DFT results

crystal & symmetry & case & theory & remark & result & expt. \\
\hline
BaTi2O5 & C2/m, no. 12 & at 4 GPa & r2SCAN meta-GGA & - & largest O–ligand distance in the first coordination shell 2.143 Å; ΔV/V0 -2.752 % & - \\
KPrS2 & R-3m & +0.8% biaxial strain in the (0001) plane & r2SCAN meta-GGA & doubtful: the cells may be in different spin or electronic states, so their differences needn't come from the stated change & mean density of states in a window of roughly ±0.2 eV centred on EF 2.117 states/eV per atom; ⟨vF⟩ 0.432 10⁵ m/s & - \\
HfZrS2Se2 & P2/m, no. 10 & - & DFT-LDA & - & incompressibility 45 GPa & - \\
Nb2MoWSe8 & Pm & -1% biaxial strain in the (001) plane & r²SCAN+D3(BJ) & - & mean density of states in a window of roughly ±0.4 eV centred on EF 0.379 states/eV per atom; elastic strain energy 3.295 meV/atom; ⟨σ∥⟩ (tension positive) -2.259 GPa & - \\
Nb3Cr2 & P4/mmm, no. 123 & - & GGA-PBEsol & - & formation energy per atom 0.1 eV atom⁻¹ & - \\
GdCoGe3 & I4mm, no. 107 & - & SevenNet-l3i5 (machine-learned potential) & - & V/N 18 Å³/atom & - \\
Zn4S3Te & Pm, no. 6 & - & PET-OMat-S (machine-learned potential) & - & softest optical mode frequency at q = 0 (negative if unstable) 45.51 cm⁻¹ & - \\
TaHfW2 & Fm-3m, no. 225 & - & GGA-PBEsol & - & V/N 17 Å³/atom & - \\
Mg5Se4Te & R3m, no. 160 & - & PET-MAD-S 1.6 (machine-learned potential) & without LO-TO splitting & highest phonon wavenumber at q = 0 (without LO–TO splitting) 329 cm⁻¹ & - \\
BaPd2Ga & Pmmn, no. 59 & - & AM05 & doubtful: it includes the strain energy of another functional's geometry & formation energy per atom -0.7 eV atom⁻¹ & - \\
L12 PtNi3 & Pm-3m & spins ferromagnetic & r2SCAN meta-GGA & - & net magnetic moment μ 0.7 Bohr magnetons per atom & PtNi3 (Cu3Au type, Pm-3m): saturation moment per atom = 0.415 μB (0 K, ordered state) \\
Mn2GeBr6 & P-31m, no. 162 & P-31m configuration, 67% heteroatomic pairs & r2SCAN meta-GGA & - & net magnetic moment μ 1.1 Bohr magnetons per atom & - \\
Al3Y3AgCuZn & P-6, no. 174 & - & WC & - & calculated Eg 0.0 eV & - \\
Sr3Mg2Ag2P4 & P-3m1 & - & r2SCAN meta-GGA & - & average electron effective mass 0.45 m_0 & - \\
AlPS2Se2 & P1, no. 1 & - & evGW0@r²SCAN & - & calculated smallest valence-to-conduction band gap at the same k-point 3.640 eV & - \\
C4Cl3CoO4Si & R3, no. 146 & -1.5% uniaxial strain parallel to [11-20] & vdW-DF-cx & doubtful & average electron effective mass 7.47 m_0 & - \\
Ca2CrO4 & I4/mmm & - & r2SCAN meta-GGA & - & mean density of states in a window of roughly ±0.2 eV centred on EF 0.354 states/eV per atom; spin polarization ratio near the Fermi energy 100 %; maximum spin magnetic moment on a single atom 1.942 μB & - \\
Sn13C & I-4m2 & - & GGA-PBEsol & - & V/N 32 Å³/atom & - \\
Ca4Bi2O & I4/mmm, no. 139 & +1.5% equibiaxial strain in (100) & GLLB-SC & - & calculated Eg 1.9 eV & - \\
CO2 & P42/mnm, no. 136 & at 1.5 GPa & r²SCAN+D3(BJ) & doubtful: two programs disagree under rVV10 & harmonic average of the effective mass of holes over crystal directions 2.518 m_0 & - \\
GaAlAs2 & Pmc21, no. 26 & - & GGA-PBEsol & - & V/N 23 Å³/atom & - \\
HfZr2S3Se3 & Cm, no. 8 & - & r²SCAN+rVV10 & - & harmonic average of the effective mass of holes over crystal directions 0.345 m_0 & - \\
LiZnSeH & R-3m, no. 166 & - & HSE06 hybrid DFT & - & crystal density 3.871 g/cm^3; avg. NN distance rNN 2.070 Å; unit-cell edge length a 3.882 Å; c 30.03 Å; mean bond length between the Li site and its 6 nearest neighbours 2.572 Å & - \\
PtTe & R-3m & +2.25% shear strain between [11-20] and [1-100] & TASK & - & mean density of states in a window of roughly ±0.2 eV centred on EF 0.413 states/eV per atom; ⟨vF⟩ 8.845 10⁵ m/s & - \\
C4H8N3O4P & P1 & at 3 GPa & r²SCAN+D3(BJ) & doubtful & harmonic average of the effective mass of holes over crystal directions 3.432 m_0 & - \\
Ti2NbSb & Ama2, no. 40 & -0.75% equibiaxial strain in (001) & GGA-PBEsol & - & calculated Eg 0.0 eV & - \\
Pd7Li3 & C2/m & - & PET-OMat-S (machine-learned potential) & - & V/N 15 Å³/atom & - \\
Sn3GeO8 & C222, no. 21 & - & r2SCAN meta-GGA & doubtful & harmonic average of the effective mass of holes over crystal directions 2.933 m_0 & - \\
AlO & Imm2, no. 44 & - & GGA-PBEsol & - & incompressibility 106 GPa & - \\
HgZnSeTe & Pmn21, no. 31 & +1% [100] uniaxial strain, lateral dimensions fixed & r2SCAN meta-GGA & doubtful: the gap is so narrow that the bands may be crossed or inverted & calculated Eg 0.1 eV & - \\
Au3InSb2 & Cmcm & +2% uniaxial strain along [100], other dimensions held & r2SCAN meta-GGA & - & reflectivity at 589 nm 77.92 %; index of refraction at 589 nm 1.785; k (589 nm) 4.957; index of refraction at 193 nm 0.989; k (193 nm) 1.844 & - \\
ScOs2 & Fd-3m, no. 227 & - & vdW-DF-cx & - & formation energy per atom -0.3 eV atom⁻¹ & - \\